First-principles data

Q: What does r2SCAN + spin-orbit coupling give for electrons in Te2O5 (space group P21)?
A: The Seebeck coefficient at 300 K (doping 1e+18 per cm³) is -544 μV/K, the Seebeck coefficient at 300 K (doping 1e+19 per cm³) is -348 μV/K, the Seebeck coefficient at 300 K (doping 1e+20 per cm³) is -166 μV/K and the Seebeck coefficient at 300 K (doping 1e+21 per cm³) is -39 μV/K.

Q: What does r2SCAN + spin-orbit coupling give for electrons in spinel CdAl2S4 (space group Fd-3m)?
A: The Seebeck coefficient at 300 K (doping 1e+18 per cm³) is -475 μV/K, the Seebeck coefficient at 300 K (doping 1e+19 per cm³) is -284 μV/K, the Seebeck coefficient at 300 K (doping 1e+20 per cm³) is -124 μV/K and the Seebeck coefficient at 300 K (doping 1e+21 per cm³) is -36 μV/K.

Q: What does r2SCAN + spin-orbit coupling give for electrons as charge carriers in lithium orthoniobate (space group P2/c)?
A: The Seebeck coefficient at 300 K (doping 1e+18 per cm³) is -618 μV/K, the Seebeck coefficient at 300 K (doping 1e+19 per cm³) is -421 μV/K, the Seebeck coefficient at 300 K (doping 1e+20 per cm³) is -240 μV/K and the Seebeck coefficient at 300 K (doping 1e+21 per cm³) is -116 μV/K.

Q: What does HSE06 + spin-orbit coupling give for holes in Ba2Si5N8 (space group Pmn21)?
A: The Seebeck coefficient at 300 K (doping 1e+18 per cm³) is 675 μV/K, the Seebeck coefficient at 300 K (doping 1e+19 per cm³) is 477 μV/K, the Seebeck coefficient at 300 K (doping 1e+20 per cm³) is 281 μV/K and the Seebeck coefficient at 300 K (doping 1e+21 per cm³) is 101 μV/K.